Computed values

Within PBE0, F6 Mg1 Pd1 [R-3, rhombohedral] is found to have a ΔH<sub>f</sub> of -2.2 eV/atom.
Ca5Si2O8(SO4) [Pnma] was studied in r²SCAN, where its ΔH<sub>f</sub> equals -3.0 eV/atom.
Ag1 Sr1 [Pnma, orthorhombic] was studied in r²SCAN, where its ΔH<sub>f</sub> equals -0.3 eV/atom.
La10 Pb3 Sb3 [P-62m, hexagonal] was studied in r2SCAN+rVV10, where its ΔH<sub>f</sub> equals -1.0 eV/atom.
Ga2TeS2 [Cc] was studied in r2SCAN+rVV10, where its ΔH<sub>f</sub> equals -0.6 eV/atom.
Mn1 O6 Ti2 Zn1 [R3, rhombohedral] was studied in r2SCAN+U, where its ΔH<sub>f</sub> equals -2.7 eV/atom.
Bi17 Ni1 O36 Y6 [P1, triclinic] was studied in r²SCAN, where its ΔH<sub>f</sub> equals -1.8 eV/atom.
Within HSEsol, As1 Ge38 I8 Sb7 [R3, rhombohedral] is found to have a ΔH<sub>f</sub> of -0.1 eV/atom.